{"compound": "Si (silicon)", "space_group": "Ia-3", "method": "revPBE", "remark": "doubtful: it includes the strain energy of another functional's geometry", "energy relative to the lonsdaleite structure [meV/atom]": 159.4}